Simulation summary

r²SCAN+D4 run on Cs2LaBiS4 (P2/m), on the lattice of Cs2LaBiSe4 finished: calculated energy band gap = 2.11 eV
PBEsol run on Mg3RhAg2 (P4/mmm, tetragonal) finished: calculated energy band gap = 0.00 eV
HSE06 run on MgCdTe2 (P-4m2, tetragonal), -1.5% equibiaxial strain in (001) finished: calculated energy band gap = 2.31 eV
PBE0 run on In4AlGaP2As4 (Cm, monoclinic) (remark: doubtful: the k-mesh, or the interpolation on it, may be too coarse) finished: calculated energy band gap = 1.54 eV
HSE06 run on Nb3RuCN3 (Pm) finished: calculated energy band gap = 0.00 eV
HISS+SOC run on Mo2WRh5 (Amm2, orthorhombic) finished: calculated energy band gap = 0.00 eV
HISS run on CdSe (P6222) finished: calculated energy band gap = 1.23 eV; vs experiment: CdSe (P63mc): band gap 1.7 eV (bulk)
vdW-DF-cx run on Ti2Pt2GeSi (R3m, rhombohedral) finished: calculated energy band gap = 0.91 eV